MEAM (force field) gives moissanite-6H (silicon carbide) a ΔE relative to R3m of -1.14 meV/atom.